Simulation summary

O substituting for N (next to 2 Fe) in orthorhombic Ac2FeN3 (actinium iron nitride) [Immm] (1/18 substitution) was studied in MS-B86bl (remark: doubtful: it includes the strain energy of another functional's geometry), where its energy of substitution equals -3.16 eV.

Within MACE-MPA-0 (machine-learned potential), monoclinic Hf2CuGe (hafnium copper germanide) [P2_1/m] is found to have a V/N of 17.6 Å^3/atom.

rhombohedral Li4SrAs2 (lithium strontium arsenide) [R-3m] was studied in DFT (r2SCAN), where its V/N equals 19.2 Å^3/atom.

Within PBEsol+D3(BJ), tetragonal intermetallic Ca4Mg [I4/m] (remark: doubtful: it includes the strain energy of another functional's geometry) is found to have a formation enthalpy of 0.01 eV atom⁻¹.

Within r2SCAN+rVV10, tetragonal intermetallic MoCr4 [I4/m] is found to have an average DOS within approximately ±0.2 eV of the Fermi level of 0.642 states/eV per atom.

Within DFT (r2SCAN), Cu substituting for Zn (site 3 of 4) in Cd4Zn4S7Se [P3m1] (1 in 12) is found to have a unit cell dimension a of 3.991 Å, a lattice constant c of 26.36 Å, a ⟨d⟩ from the doped site to its 4 NNs of 2.350 Å and a change in cell volume per atom of -0.350 %.

Co substituting for Rh in B2 RhAl [Pm-3m] (1 in 16) was studied in DFT (PBEsol), where its energy of substitution equals 1.09 eV.

Within BEEF-vdW, the (001) surface plane of orthorhombic In3Te (indium telluride) [Pnma] (d_slab = 16.1 Å) (remark: doubtful: it includes the strain energy of another functional's geometry) is found to have a surface energy γ of 0.23 J/m2.